First-principles data

With r2SCAN+U shifted to the HSE06 gap, we obtain for KCoSe₂O₈ (space group C2/m, monoclinic) a calculated onset–gap separation (E_onset − E_gap) of 0.09 eV, a direct absorption edge (α = 10 μm⁻¹) of 3.16 eV, a direct absorption coefficient at 589 nm of 0.00 per μm and a photovoltaic efficiency limit of a 0.5 μm film from direct optical transitions of 4.5 %.
Calculations on Ga₄Pt₄Rh₅ (space group I4/m, tetragonal) with DFT-r2SCAN yield a density of states at the Fermi energy including spin-orbit interaction of 0.80 per eV per atom.
With DFT-r2SCAN, we obtain for AgH3C5O3S (space group P-1) an elastic constant C11 of 24.0 GPa, an elastic constant C12 of 12.3 GPa, an elastic constant C13 of 19.8 GPa, an elastic constant C22 of 40.2 GPa, an elastic constant C23 of 21.6 GPa and an elastic constant C33 of 58.0 GPa.
With DFT-r2SCAN, we obtain for CaIrSb2 (space group P4/nmm) a density of states at the Fermi energy including spin-orbit interaction of 0.40 per eV per atom.
Calculations on CuAu-ordered GaInSb₂ with GW (G0W0@HSE06) yield a calculated minimum vertical gap between the valence and conduction bands of 0.49 eV, a QP renormalization factor Z_VBM of 0.76 and a spectral weight of the quasiparticle peak at the CBM of 0.77. In the lab, Ga0.5In0.5Sb (alloy, F-43m) shows a band gap of 0.34 eV.
With DFT-r2SCAN, we obtain for In₃IrCa₂ (space group P6₃/mmc, hexagonal) an elastic constant C11 of 115 GPa, an elastic constant C12 of 45.4 GPa, an elastic constant C13 of 44.2 GPa, an elastic constant C33 of 162 GPa and an elastic constant C44 of 50.4 GPa.
With DFT-r2SCAN, we obtain for Rh9Ir2Pt (space group P4/mmm) a hyperbolic bandwidth of 0.00 eV and an average interband ε₂ between 800 and 2500 nm of 69.
With DFT-r2SCAN, we obtain for Ir4Ag2B3 (space group Amm2) a density of states at the Fermi energy including spin-orbit interaction of 0.31 per eV per atom.